formula	symmetry	functional	volume per atom [Å³ per atom]
Co6RhPd	Fm-3m	DFT (r2SCAN)	12.0
Ti2AsF	P2_1/m	r2SCAN+rVV10	14.5
LiTiSCl3	P-3	rev-vdW-DF2	20.3
NbPdS3	Pmma	r2SCAN+rVV10	19.3